{"formula": "CuSnF6", "sg": "P-31c", "xc": "r2SCAN", "magnetic moment per atom [Bohr magnetons per atom]": 0.12}
{"formula": "Co3Ga", "sg": "Pm-3m", "case": "+1% biaxial strain in the (001) plane", "xc": "PBEsol+SOC", "magnetic moment per atom [Bohr magnetons per atom]": 0.98}
{"formula": "Sc3Sn", "sg": "Pm-3m, #221", "xc": "r2SCAN", "average volume per atom [A^3/atom]": 23.0}
{"formula": "Zr6SiP2", "sg": "P-62m, #189", "xc": "BEEF-vdW", "remark": "doubtful: it includes the strain energy of another functional's geometry", "ΔE_f [eV per atom]": -0.95}